At the MACE-MPA-0 (machine-learned potential) level, Nb4MoN5 (Amm2) (remark: without LO-TO splitting) shows a top optical phonon of 557 cm-1.
According to GW (G0W0@LDA), NaCl-type SrO has a calculated smallest direct gap of 5.473 eV. In experiments on it, the smallest direct gap is 5.79 eV (NaCl structure, 2 K, at X).
According to MS1, ScAlN2 (C2/m) has a volume of 11.7 Å³/atom.
According to PET-MAD-S 1.6 (machine-learned potential), CdPdAu6 (I4/mmm) has an energy of formation of -0.14 eV/atom.